Computed values

formula, symmetry, theory, mean Bader charge (Rb) [e], mean Bader charge (H) [e], mean Bader charge (P) [e], mean Bader charge (O) [e]
RbHP2O6, #15, r2SCAN, 0.92, 0.68, 3.86, -1.55